DFT results

1. Zn3CTe in P3m1: DFT-PBE volume per atom 17.2 Å³ per atom
2. ordered ZrS$_{1.25}$Se$_{0.75}$, nanosheet, biaxially strained in plane by +3.2%: DFT-PBEsol ⟨d$_{NN}$⟩ 2.599 Å, z$_{max}$ − z$_{min}$ of the atomic positions 3.176 Å, minimum first-shell coordination distance d$_{min}$ of S 2.561 Å, maximum distance from S to its first-shell neighbors 2.579 Å
3. orthorhombic MnCoNi$_2$B$_2$ in Fmm2: DFT (LDA) mean density of states in a window of roughly ±0.2 eV centred on E$_F$ 0.892 states/eV per atom, spin polarisation in the vicinity of the Fermi level -10.72 %, maximum atom-resolved spin moment 1.824 Bohr magnetons
4. orthorhombic HfNb$_3$O$_8$ in Immm: DFT (r2SCAN) formation enthalpy -2.95 eV atom⁻¹
5. GeSiO4 in C2, -0.75% biaxial strain in the (001) plane: DFT-PBEsol (remark: doubtful) hole conductivity effective mass (directional harmonic mean) 5.693 m0
6. hexagonal MoSeTe in P-6m2, biaxial ε$_∥$ = +1%, (0001) plane: DFT (LDA) m$_e$* 0.70 m0
7. tetragonal WTa$_3$ in P4/mmm: DFT-PBEsol mean density of states in a window of roughly ±0.2 eV centred on E$_F$ 1.033 states/eV per atom, G$_{Hill}$ 73.40 GPa, Young's modulus (Voigt–Reuss–Hill average) 199.3 GPa, elastic modulus C$_{11}$ 330.6 GPa, elastic modulus C$_{12}$ 188.1 GPa, elastic modulus C$_{13}$ 184.8 GPa
8. tetragonal TaCo$_2$Ag in P4/mmm: DFT-PBE ρλ along the c-axis 55.82 10⁻¹⁶ Ω m²
9. monoclinic Nb$_6$As$_5$P in C2, under biaxial strain of +3% in the (001) plane, other dimensions fixed: DFT-PBE strain energy 36.21 meV/atom, average of the two in-plane principal stresses (tension taken as positive) 10.47 GPa
10. orthorhombic ordered Hf$_{0.25}$Zr$_{0.25}$Ti$_{0.5}$O$_2$ in Cmm2, +0.5% [100] uniaxial strain: PET-MAD-S 1.6 (machine-learned potential) volume per atom 11.6 Å³ per atom
11. monoclinic ordered Si$_{0.5}$Ge$_{0.25}$Sn$_{0.25}$ in Cm, biaxial ε$_∥$ = -0.5%, (001) plane: SevenNet-0 (machine-learned potential) volume per atom 24.5 Å³ per atom
12. orthorhombic CoFe in Cmmm, under biaxial strain of -3% in the (001) plane, other dimensions fixed: DFT-PBE mean density of states in a window of roughly ±0.2 eV centred on E$_F$ 0.890 states/eV per atom, spin polarisation in the vicinity of the Fermi level -60.72 %, maximum atom-resolved spin moment 2.521 Bohr magnetons, strain energy 32.66 meV/atom, average of the two in-plane principal stresses (tension taken as positive) -16.15 GPa [lab value: unstrained Fe0.5Co0.5 (alloy): ordered moment = 2.9 μB (for Fe, neutron diffraction)]
13. tetragonal Be$_{12}$Ta in I4/mmm, biaxial ε$_∥$ = +4.5%, (100) plane: DFT-PBE mean density of states in a window of roughly ±0.4 eV centred on E$_F$ 0.191 states/eV per atom
14. trigonal titanium(IV) oxide in P3$_2$21, biaxial ε$_∥$ = +0.75%, (0001) plane: DFT (LDA) m$_e$* 1.68 m0 [lab value: unstrained TiO2 (anatase, I41/amd): electron mass = 1 m_e (approximate)]
15. AgCu3OS in R3m: DFT-PBE (remark: doubtful) direction-averaged optical dielectric constant 8.519, polarization-averaged long-wavelength refractive index 2.919
16. GaAlB2N4 in Amm2, -1% uniaxial strain along [100]: DFT (r2SCAN) m$_e$* 0.47 m0
17. Zn2Ge2N3Cl3 in R3: DFT-PBEsol m$_e$* 0.22 m0
18. Ta3SbO10 in P4mm: hybrid DFT (HSE06) calculated smallest valence-to-conduction band gap at the same k-point 3.114 eV
19. monoclinic Sr$_2$LaCo$_3$O$_7$ in P2: PBE+U formation enthalpy -2.33 eV atom⁻¹
20. Nb$_4$AlC$_3$ MAX phase: DFT-PBEsol a-axis lattice constant 3.120 Å, lattice constant c 24.12 Å, mass density 7.098 g cm⁻³, ⟨d$_{NN}$⟩ 2.267 Å, minimum first-shell coordination distance d$_{min}$ of C 2.149 Å, maximum distance from C to its first-shell neighbors 2.238 Å [lab value: a = 3.13, c = 24.12 Å, density = 7 g/cm³ (413 MAX phase)]
21. orthorhombic YSc$_5$N$_6$ in Pmmm: DFT (r2SCAN) hole conductivity effective mass (directional harmonic mean) 0.350 m0
22. cubic LiRhIn$_2$ in Fm-3m: WC formation enthalpy -0.45 eV atom⁻¹
23. orthorhombic NbWO$_4$ in Cmmm, -1.6% [100] uniaxial strain: DFT-PBE maximum distance from Nb to its first-shell neighbors 2.066 Å, strain averaged over the two transverse directions 0.328 %
24. indium monoarsenide, biaxial ε$_∥$ = +2%, (110) plane: DFT-PBE strain energy 6.347 meV/atom, average of the two in-plane principal stresses (tension taken as positive) 1.884 GPa